HSE06 predicts that the (V_N + B_Al) complex in aluminium nitride (charge +2, spin 1/2, about Cs symmetry, nucleus: N with 4 Al at 1.85 to 1.92 Å, 1.85 Å from the atom with the most spin, mean of 2 alike) has a smallest-magnitude principal value of the ¹⁴N hyperfine tensor of 4.60 MHz, an intermediate-magnitude principal value of the ¹⁴N hyperfine tensor of 4.66 MHz, a largest-magnitude principal value of the ¹⁴N hyperfine tensor of 9.21 MHz and a core spin-polarisation contribution to the ¹⁴N Fermi contact term of -1.32 MHz.

HSE06 predicts that the (Na_Zn + N_O) complex in zinc(II) oxide (charge -1, spin 1/2, about C3v symmetry, nucleus: N with 3 Zn at 1.93 Å and 1 Na at 2.30 Å, part of the defect and with the most spin) has a smallest-magnitude principal value of the ¹⁴N hyperfine tensor of -12.1 MHz, an intermediate-magnitude principal value of the ¹⁴N hyperfine tensor of -12.1 MHz, a largest-magnitude principal value of the ¹⁴N hyperfine tensor of 103 MHz and a core spin-polarisation contribution to the ¹⁴N Fermi contact term of -39.5 MHz.

HSE06 predicts that the (Si_La + N_O) complex in hexagonal lanthanum(III) oxide in P-3m1 (charge -1, spin 1/2, on the O site with 4 La at a mean 2.39 Å, about C1 symmetry, nucleus: N with 1 Si at 1.70 Å and 3 La at 2.50 to 2.58 Å, part of the defect, 4.24 Å from the atom with the most spin) (remark: this charge is never the stable one; the cell is far too small for this state) has a smallest-magnitude principal value of the ¹⁴N hyperfine tensor of 0.32 MHz, an intermediate-magnitude principal value of the ¹⁴N hyperfine tensor of 0.42 MHz, a largest-magnitude principal value of the ¹⁴N hyperfine tensor of 0.52 MHz and a core spin-polarisation contribution to the ¹⁴N Fermi contact term of -0.02 MHz.

HSE06 predicts that the (Li_Ga + F_N) complex in gallium(III) nitride (charge +1, spin 1/2, about Cs symmetry, nucleus: N with 4 Ga at 1.94 to 1.95 Å, 3.0 Å from the atom with the most spin) has a smallest-magnitude principal value of the ¹⁴N hyperfine tensor of 0.73 MHz, an intermediate-magnitude principal value of the ¹⁴N hyperfine tensor of 0.77 MHz, a largest-magnitude principal value of the ¹⁴N hyperfine tensor of 9.07 MHz and a core spin-polarisation contribution to the ¹⁴N Fermi contact term of -2.69 MHz.

HSE06 predicts that the (N_O + Al_Y) complex in cubic yttrium(III) oxide (charge 0, spin 1/2, on the Y site with 6 O at a mean 2.28 Å, about C1 symmetry, nucleus: N with 1 Al at 1.95 Å and 3 Y at 2.46 to 2.56 Å, part of the defect and with the most spin) has a smallest-magnitude principal value of the ¹⁴N hyperfine tensor of -17.6 MHz, an intermediate-magnitude principal value of the ¹⁴N hyperfine tensor of -18.4 MHz, a largest-magnitude principal value of the ¹⁴N hyperfine tensor of 92.7 MHz and a core spin-polarisation contribution to the ¹⁴N Fermi contact term of -37.7 MHz.

HSE06 gives a copper substitutional on boron in zinc-blende BN (charge +1, spin 3/2, about Td symmetry, nucleus: N with 3 B at 1.54 Å and 1 Cu at 1.80 Å, 1.8 Å from the atom with the most spin, mean of 4 alike) a smallest-magnitude principal value of the ¹⁴N hyperfine tensor of -0.45 MHz, an intermediate-magnitude principal value of the ¹⁴N hyperfine tensor of -0.45 MHz, a largest-magnitude principal value of the ¹⁴N hyperfine tensor of 19.8 MHz and a core spin-polarisation contribution to the ¹⁴N Fermi contact term of -7.49 MHz.

HSE06 predicts that the (Si_N + Mg_Si) complex in beta-trisilicon tetranitride (charge -2, spin 1/2, on the N site with 3 Si at a mean 1.74 Å, about Cs symmetry, nucleus: N with 2 Si at 1.64 to 1.65 Å and 1 Mg at 1.89 Å, 3.68 Å from the atom with the most spin) has a smallest-magnitude principal value of the ¹⁴N hyperfine tensor of 4.04 MHz, an intermediate-magnitude principal value of the ¹⁴N hyperfine tensor of 4.04 MHz, a largest-magnitude principal value of the ¹⁴N hyperfine tensor of 6.14 MHz and a core spin-polarisation contribution to the ¹⁴N Fermi contact term of -0.50 MHz.